First-principles data

DFT (r2SCAN) run on GeSe2 (I-42d), -1.5% biaxial strain in the (110) plane finished: volume = 27.8 Å³/atom
DFT (r2SCAN) run on Br3ClCsInRb2 (Pm), (001) biaxial strain, ε = -0.8% finished: longest distance from Cl to its first shell of neighbours = 3.547 Å, strain normal to the (001) plane = 1.042 %